When Au5Ag [Cmmm, No. 65] (-0.5% [010] uniaxial strain) is calculated with EAM (force field), the lowest optical phonon at the zone centre (negative if imaginary) is 72.05 cm⁻¹.
When KAgZn3O4 [Cm, No. 8] ((010) in-plane biaxial strain of +2.4%) is calculated with PBEsol, the lowest optical phonon at the zone centre (negative if imaginary) is -76.27 cm⁻¹.
When LaRhSn3 [I4mm, No. 107] is calculated with PET-OMAD-S (machine-learned potential), the elastic constant C44 is 3.41 GPa, the Poisson's ratio (Hill average) is 0.427, the longitudinal speed of sound in a polycrystal is 3.455 km/s, the transverse speed of sound in a polycrystal is 1.234 km/s and the elastic Debye temperature is 144.1 K.
We ran r2SCAN on Al2BP2As [P3m1, No. 156] ((0001) in-plane biaxial strain of +1%) and found that its strain normal to the (0001) plane is -0.421 %.
We ran rVV10 on NiTe [R-3m, No. 166] (+1% [1-100] uniaxial strain) (remark: without LO-TO splitting) and found that its highest zone-center phonon frequency is 228 cm-1.
When Rb4HClBr2 [P2/m, No. 10] is calculated with PBEsol, the static dielectric constant is 6.9.
When InAlGa2As4 [I-4, No. 82] is calculated with vdW-DF3-opt2, the volume is 24.5 Å³/atom.
We ran r2SCAN on K2HfF4Br2 [C2/m] and found that its volume is 26.7 Å³/atom.